formula	space group	case	method	remark	formation energy per atom [eV per atom]
tetragonal BaNbO₆ScSr	P4/nmm	-	GGA-PBE	-	-3.1
BiSbSe₂Te	-	ultrathin sheet	WC	doubtful: it includes the strain energy of another functional's geometry	-0.2